Calculated properties

We ran vdW-DF-C09 on a free-standing 2D crystal of MoO3-II (1-layer) and found that its conduction band minimum below the vacuum level is 6.42 eV. In experiments on MoO3 (Pnma), the electron affinity is 6.4 eV.